## ScBi₂SbS₆ (R3m)
LDA results
average electron effective mass: 0.30 m₀

## Cu8O2SeS (F-43m)
PBEsol results
average electron effective mass: 0.55 m₀

## Mg₂SnSiN₄ (I4̄)
PBE+D3(BJ) results
average electron effective mass: 0.26 m₀

## Al4P3As (Amm2), -1.2% uniaxial strain along [010]
PBEsol results
average electron effective mass: 0.30 m₀

## PbCdSSe (R3m), +3% biaxial strain in the (0001) plane, other dimensions held
vdW-DF-C09 results
remark: doubtful
average electron effective mass: 0.22 m₀

## cubic strontium zirconium trioxide (Pm3̄m)
LDA results
average electron effective mass: 0.46 m₀

## Ge₂SbScTe₅ (P3m1), +2% uniaxial strain along [1-100]
GLLB-SC results
average electron effective mass: 0.18 m₀

## MoSeTe (P6̄m2)
rev-vdW-DF2 results
remark: doubtful: the gap is so narrow that the bands may be inverted
average electron effective mass: 0.64 m₀